Calculated properties

Crystal  Space group  measured  Method  Formation energy [eV per atom]
ordered LaGa0.5Al1.5  R-3m  -  DFT-r2SCAN  -0.57
La3NdSi4O5N6  P213  -  DFT-r2SCAN  -2.38
Ba2LuGaSnO3  P4/nmm  -  DFT-r2SCAN  -2.42
intermetallic LaNiGa7  Cmcm  -  DFT-r2SCAN  -0.41
rock-salt ThN  Fm-3m  formation enthalpy = -391.2 kJ/mol (298 K)  r2SCAN+rVV10  -1.80
bismuth aluminum telluride (BiAlTe3)  P21/m  -  r2SCAN+rVV10  -0.35
CsYRu4Ge2As2  P4/mmm  -  DFT-r2SCAN  -0.62
PrFe4As12  Im-3  -  DFT-r2SCAN  -0.30
LiCaLuMg3N4  Pm  -  DFT-r2SCAN  -1.09
rubidium barium calcium hydride (Rb2Ba2Ca3H12)  R-3  -  DFT-r2SCAN  -0.53
intermetallic ThRu  Pm-3m  ThRu (orthorhombic, Cmcm): formation enthalpy = -121.8 kJ/mol, or -0.6312 eV/atom (298 K)  DFT-r2SCAN  -0.33
tungsten rhenium gallium silicide (WRe5Ga6Si6)  Cmm2  -  DFT-r2SCAN  -0.28
niobium vanadium sulfide (Nb3V8S21)  P-3  -  DFT-r2SCAN  -1.10
potassium hafnium nitride (KHf2N3)  I4/mmm  -  DFT-r2SCAN  -1.60
lead terbium ruthenium iodide (Pb8Tb18RuI18)  P-3m1  -  r2SCAN+rVV10  -1.22
vanadium sulfide (V5S9)  C2/m  -  DFT-r2SCAN  -1.08
Li6LaYAs4  P-3m1  -  optB86b-vdW  -1.05
Co3(HPO3)2(OH)2  R-3m  -  r2SCAN+U+rVV10  -1.45
K3RaSrBi3S8  R-3m  -  r2SCAN+rVV10  -1.30
intermetallic Nb4Mo4PdHg3  C2/m  -  DFT-r2SCAN  0.02
lithium zinc gallium arsenide (LiZnGaAs2)  P-4m2  -  DFT-r2SCAN  -0.52
LiInHfZrS6  C2  -  r2SCAN+rVV10  -1.49
Rb2Co3Ni6In6Sn5  R3m  -  r2SCAN+rVV10  -0.12
Ti3H  R-3m  -  DFT-r2SCAN  -0.16